| compound | symmetry | system | theory | remark | result |
|---|---|---|---|---|---|
| an N vacancy near the interface of Al2SiO5 on GaN(0001) | - | 6.1 Å into the GaN from interface 2, the N face, (000-1), of GaN against Al2SiO5, at a site bonded to 4 Ga | r²SCAN | one site in one model; a metastable level in HSE06; the same calculation in HSE06 missed its lab check | E(+2/+1) − EV, with EV of GaN 0.22 eV |
| a-GaZnO (Ga:Zn = 1:1) | - | Ga atom (bonded to 4 O; 2.92 Å from the defect) at an O vacancy with one H 2.4 Å away (charge -1; as H on metal; the missing O was bonded to 1 Ga and 2 Zn; the metals nearest to the vacant site are Ga at 1.4 Å, Zn at 1.6 Å, Zn at 1.7 Å, Ga at 3.3 Å and Ga at 3.4 Å) | r²SCAN | not checked against measurements; a learned potential made the glass; metals trap two of the electrons; without the cell's charged background, about 0.2 eV higher per unit of positive charge; with the core hole its sign may differ | initial-state ΔBE(Ga 1s) vs. the Ga mean in the defect-free film 0.25 eV; change in the atom's initial-state Ga 1s binding energy on introducing the defect -0.18 eV |
| gaseous SiFI2 | - | name: fluorodiiodosilyl radical | G0W0@ωB97X-D3(BJ)//ωB97X-D3(BJ) | not checked against measurements | IE of occupied level 13, numbered from the top with degenerate levels merged 22.2 eV; IE of occupied level 14, numbered from the top with degenerate levels merged 37.5 eV |
| α-cristobalite SiO2 (101) with silanol number αOH = 4.9 nm⁻² (single silanols) | - | intact adsorbed WO2Cl2, surface concentration Γ = 0.61 nm⁻² | r2SCAN on r2SCAN+rVV10 geometries | - | change in the vacuum energy level from the adsorbate-free to the adsorbate-covered surface 0.20 eV |
| bare Re(0001) surface | - | ordered monolayer of the phosphonic acid C4H11O3P (R-PO(OH)2 → RPO3H* + ½ H2, R = butyl), 5.08 molecules per square nanometre, with 1 in the computational cell | rev-vdW-DF2 | - | total number of gauche linkages in the tails 0 per cell; mean molecule–substrate bond count 3 per molecule; mean d(O_mol–Re_surf) 2.28 Å |
| surface reaction SiHOCH(CH3)2_ads → CH3CH(CH3)O_ads + SiH_ads at the Si/Ti-terminated (0001) surface of Ti5Si3 | - | - | r2SCAN+rVV10//rev-vdW-DF2 | the same calculation in rev-vdW-DF2 missed its lab check; run without spin, with rev-vdW-DF2's change with spin added; the program warned about an electronic state; the barrier may be too low, as DFT didn't follow the whole path | ETS − EIS, with the adsorbed reactant as initial state 0.46 eV |
| amorphous SrTiO3 | - | reaction Sr-O + H2 → Sr-H + H-O of one molecule with one Sr-O bond, lowest found in a search over such bonds | r2SCAN+rVV10 | barely checked against measurements; a learned potential made the glass; probably about 0.2 eV too low, to judge by coupled cluster on molecules; the search is unsure in glasses with a metal; reducing the cations instead may be far more favourable; the attacked bond doesn't fully break | barrier height ΔE‡ relative to the infinitely separated molecule and glass 0.27 eV |
| diamond cubic Si | Fd-3m | Au on Si's site next to Bi on Si's site, charge -1, spin 1/2, about C1 symmetry, nucleus: Si with 4 Si at 2.32 to 2.36 Å, 6.08 Å from the atom with the most spin | DD-PBE0 on HSE06 geometries | the isotropic part lacks core polarization | isotropic hyperfine constant a(²⁹Si) -19.9 MHz; b(²⁹Si) (A∥ = a + 2b) -2.81 MHz |
| surface reaction SiH3N(CH3)2* → N(CH3)2* + SiH3* over Si-terminated C54-phase TiSi2(111) pre-covered by 13.2 F atoms per square nanometre | - | slab area 1.36 × 10⁻¹⁴ cm² per cell | RPBE//rev-vdW-DF2 | the layer has a lower arrangement that the search missed; the barrier may be too high, as the path starts above the reactants' lowest state; the surface itself rearranges; counts from the reactant's rearranged layer; the top may be too high, as its layer is in a higher form than the reactant's; the search may have missed a lower arrangement of the layer; may include a further rebuilding of the surface; the layer is metastable; the clean surface's value is doubtful; it binds differently on the clean surface | transition-state destabilization relative to the clean surface, both energies referenced to the gas (positive = less stable) 1.40 eV |
| amorphous mixed oxide of indium, gallium and zinc in the atomic proportions 3:1:1 | - | In atom (with a share of the trapped electrons; neighbours O at 2.11, 2.16, 2.20 and 2.21 Å; nearest metal In at 2.71 Å; 2.74 Å from the defect) at interstitial H (charge -1; as a hydroxyl; nearest metals Zn at 2.4 Å, Zn at 2.7 Å, In at 2.7 Å, In at 2.9 Å and In at 2.9 Å) | r²SCAN | a learned potential made the glass; metals trap two of the electrons, and in HSE06 such forms are almost never as stable as charge +1; includes a lasting rearrangement of the glass | change in atomic-sphere s occupancy Δns (same atom, with the defect minus without) 0.09 |
| A-lanthanum sesquioxide | - | Hf–Y defect pair (Hf_{La}–Y_{La}), charge 0, spin 1/2, about C1 symmetry, nucleus: La with 7 O at 2.34 to 2.75 Å, 3.85 Å from the atom with the most spin | r2SCAN on HSE06 geometries | the isotropic part lacks core polarization | ¹³⁹La isotropic hyperfine coupling constant 19.1 MHz; axial component T of the ¹³⁹La A-tensor (A∥ = a_iso + 2T) -0.40 MHz |
| otherwise adsorbate-free InN(10-10) surface | - | reaction CH3* → CH2* + H* (decomposition of an adsorbed fragment; the group's H moves to a surface N atom that is three or more bonds from its site, and its C atom bonds to a surface In atom that is two bonds from its site) at two bonded surface atoms (In-CH3 and N-H), slab model with a 1.61 nm² lateral cell | transition-state theory on RPBE//r2SCAN+rVV10 | r2SCAN+rVV10 missed its lab check on barriers; its electronic state is in doubt; the path was followed in a higher electronic state | log10 of the rate constant in s⁻¹ at 400 °C 3.4; log10 of the rate constant in s⁻¹ at 550 °C 5.1; log10 of the rate constant in s⁻¹ at 700 °C 6.2 |
| an O vacancy with added 2 F near the interface of orthorhombic HfO2(100) on amorphous SiO2 | - | 0.7 Å into the orthorhombic HfO2 from interface 1 | HSE06 | one site in one model | net spin magnetic moment in charge state +2 0.00 μB |
| the aqueous cleavage of the Si-O bond of SiF3-OSi(OH)F2 (a cluster model of SiO2) by water (helped by H3PO4) | - | 3 further explicit waters, etchant at 1 mol/L, associative path | PBE0-D3(BJ)/SMD//B3LYP-D4 | this method missed its lab check; in ωB97M-V/SMD it lies below a neighboring minimum, so is no barrier from that side | G_rel of the 3rd TS (H transfer, T = 25 °C, zero at separated reactants) 27.7 kJ mol⁻¹ |
| β-gallium sesquioxide | No. 12 | Fe–S defect pair (Fe_{Ga}–S_{O}), charge 0, spin 5/2, on the O site with 3 Ga at a mean 1.91 Å and the Ga site with 6 O at a mean 2.00 Å, about C1 symmetry, nucleus: Ga with 4 O at 1.83 to 1.86 Å, 3.35 Å from the atom with the most spin | HSE06 | the isotropic part lacks core polarization | principal value of A(⁶⁹Ga) closest to zero 4.60 MHz; middle principal value of A(⁶⁹Ga) by magnitude 5.16 MHz; largest-magnitude principal value of the ⁶⁹Ga hyperfine tensor 7.02 MHz |
| sapphire (aluminum(III) oxide) | - | Hf–vacancy defect pair (Hf_{Al}–V_{O}), charge -2, spin 1/2, about C1 symmetry, nucleus: O with 3 Al at 1.83 to 1.99 Å and 1 Hf at 2.11 Å, 2.11 Å from the atom with the most spin | PBEsol on HSE06 geometries | - | ¹⁷O A_iso -7.31 MHz; anisotropic part b of the ¹⁷O hyperfine interaction (A∥ = a_iso + 2b) -6.67 MHz; ¹⁷O quadrupole coupling constant 2.87 MHz; spin density integrated over the atom's Voronoi cell 0.070 electrons |